MACE-MPA-0 (machine-learned potential) run on LaYTa₂O₈ (C2), under biaxial strain of +1% in the (001) plane finished: energy relative to the unstrained structure = 1.504 meV per atom, direction-averaged in-plane stress σ_ip (positive for tension) = 1.722 GPa
r2SCAN+D3(BJ) run on Sn₂PtS₆ (C2/m), under biaxial strain of -1.5% in the (001) plane finished: energy relative to the unstrained structure = 2.966 meV per atom, direction-averaged in-plane stress σ_ip (positive for tension) = -1.441 GPa